Cu2Al2SeS3 in No. 5 was studied in DFT-r2SCAN, where its mass density equals 3.87 g/cm³, its signed distance to the hull of all other phases (positive above) equals 5 meV atom⁻¹ and its cohesion energy equals 4.21 eV atom⁻¹.
Within DFT-r2SCAN, Sr2Pd4Zn5 in No. 69 is found to have a mass density of 7.18 g/cm³, a signed distance to the hull of all other phases (positive above) of 26 meV atom⁻¹, a cohesion energy of 3.04 eV atom⁻¹ and a total density of states (TDOS) at EF of 0.29 per eV per atom.
Within DFT-r2SCAN, Sr2Al3Si in No. 25 is found to have a mass density of 2.95 g/cm³, a signed distance to the hull of all other phases (positive above) of 13 meV atom⁻¹, a cohesion energy of 3.55 eV atom⁻¹ and a total density of states (TDOS) at EF of 0.31 per eV per atom.
When BaSnO3 (Pm-3m) is measured, the density is 7.24 g/cm³ (cubic, 298 K). cubic BaSnO3 was studied in DFT-r2SCAN, where its mass density equals 7.16 g/cm³ and its cohesion energy equals 5.23 eV atom⁻¹.
Within DFT-r2SCAN, CuAlTeS in No. 9 is found to have a mass density of 4.62 g/cm³, a signed distance to the hull of all other phases (positive above) of 45 meV atom⁻¹ and a cohesion energy of 3.83 eV atom⁻¹.
Within r²SCAN+rVV10, Rb2SiAs2 in No. 72 is found to have a mass density of 3.66 g/cm³, a signed distance to the hull of all other phases (positive above) of -93 meV atom⁻¹ and a cohesion energy of 3.10 eV atom⁻¹.
Experiment gives Co3Se4 (bornhardtite, Fd-3m) a density of 6.166 g/cm³ (calculated from X-ray cell). Within r²SCAN+rVV10, monoclinic Co3Se4 (no spin) is found to have a mass density of 7.39 g/cm³, a cohesion energy of 3.97 eV atom⁻¹ and a total density of states (TDOS) at EF of 0.386 per eV per atom.
TiTaSb in No. 139 was studied in DFT-r2SCAN, where its mass density equals 9.93 g/cm³, its signed distance to the hull of all other phases (positive above) equals 5 meV atom⁻¹, its cohesion energy equals 5.46 eV atom⁻¹ and its total density of states (TDOS) at EF equals 0.54 per eV per atom.
Experiment gives RhSbAs (P21/c) a density of 8.55 g/cm³ (arsenopyrite, 298 K). Within DFT-r2SCAN, RhSbAs in No. 14 is found to have a mass density of 8.41 g/cm³, a signed distance to the hull of all other phases (positive above) of -24 meV atom⁻¹ and a cohesion energy of 4.18 eV atom⁻¹.
Experimentally, Na3PS4 (I-43m) has a density of 2.2 g/cm³ (cubic, approximate value). cubic Na3PS4 was studied in r²SCAN+rVV10, where its mass density equals 2.29 g/cm³, its signed distance to the hull of all other phases (positive above) equals 6 meV atom⁻¹ and its cohesion energy equals 3.46 eV atom⁻¹.
Measurements on Al4SiC4 (hexagonal, P63mc) find a density of 3.03 g/cm³. Within DFT-r2SCAN, Al4SiC4 in No. 62 is found to have a mass density of 3.04 g/cm³, a signed distance to the hull of all other phases (positive above) of 32 meV atom⁻¹ and a cohesion energy of 5.70 eV atom⁻¹.
Within r²SCAN+rVV10, Au3PTe4 in No. 31 is found to have a mass density of 8.17 g/cm³, a signed distance to the hull of all other phases (positive above) of 199 meV atom⁻¹, a cohesion energy of 3.01 eV atom⁻¹ and a total density of states (TDOS) at EF of 0.08 per eV per atom.
Within r²SCAN+rVV10, SrCa(CO3)2 in No. 26 is found to have a mass density of 3.39 g/cm³, a signed distance to the hull of all other phases (positive above) of 5 meV atom⁻¹ and a cohesion energy of 6.16 eV atom⁻¹.
Y3MnO7 in No. 38 was studied in DFT-r2SCAN, where its mass density equals 5.33 g/cm³, its signed distance to the hull of all other phases (positive above) equals 66 meV atom⁻¹ and its cohesion energy equals 6.39 eV atom⁻¹.
Within r²SCAN+rVV10, La4GaTe3 in No. 13 is found to have a mass density of 6.25 g/cm³, a signed distance to the hull of all other phases (positive above) of 9 meV atom⁻¹, a cohesion energy of 4.99 eV atom⁻¹ and a total density of states (TDOS) at EF of 0.38 per eV per atom.
Within DFT-r2SCAN, V3W2 in No. 12 (no spin) is found to have a mass density of 12.10 g/cm³, a cohesion energy of 6.05 eV atom⁻¹ and a total density of states (TDOS) at EF of 1.052 per eV per atom.